compound  symmetry  system  theory  result
tetragonal Sc2GeSe  I41/amd  -  r²SCAN  density 4.83 g/cm3; energy relative to competing phases -5 meV atom⁻¹; cohesive energy (E_coh) 5.05 eV atom⁻¹; D(E_F) 0.14 per eV per atom
trigonal TiKIO6  P312  (0001) surface plane  HSE06, with the vacuum from r2SCAN+rVV10  HSE06 ionisation potential (IP) 6.48 eV; electron affinity χ of the lowest-energy surface calculated with HSE06 2.69 eV
tetragonal Pt2IrZr  P4/mmm  -  r²SCAN  B_0 258 GPa
Ti3Cr3O  Fd-3m  -  PBEsol  modulus of rigidity (G) 109 GPa; Young's modulus E 279 GPa
orthorhombic thallium monobromide  Cmcm  -  r2SCAN+rVV10  magnetic moment per atom 0.0 μ_B/atom
tetragonal Cu5LiAs2Se8  P-4  -  r²SCAN  density 5.30 g/cm3; energy relative to competing phases 14 meV atom⁻¹; cohesive energy (E_coh) 3.23 eV atom⁻¹; D(E_F) 0.14 per eV per atom
rhombohedral AgRb5P2  R-3m  -  r²SCAN  formation enthalpy -0.3 eV atom⁻¹
orthorhombic AgCaAsO4  Cmcm  (010) surface plane  r²SCAN  surface energy per unit area 0.7 J m⁻²
tetragonal Al2ZrGe  I4/mmm  compare: mixture  RPBE  bandgap computed using the RPBE functional 0.00 eV
monoclinic ordered MgSiAs0.5P1.5  C2  -  HSE06  magnetic moment per atom 0.0 μ_B/atom
rhombohedral GaFe8  R-3  (02-21) surface plane  r²SCAN  surface energy per unit area 2.4 J m⁻²
Ti2In2N  R-3m  -  r²SCAN  density 6.84 g/cm3; energy relative to competing phases 35 meV atom⁻¹; cohesive energy (E_coh) 4.72 eV atom⁻¹; D(E_F) 0.57 per eV per atom